PET-OMat-S (machine-learned potential) gives Mo₄S₃Se₃Te₂ (space group Pm) (remark: doubtful: it includes the strain energy of another functional's geometry) a mixing energy relative to Mo₄S₃Te₅ and Mo₄S₃Se₅ in the Pm structure of 3.126 meV per atom.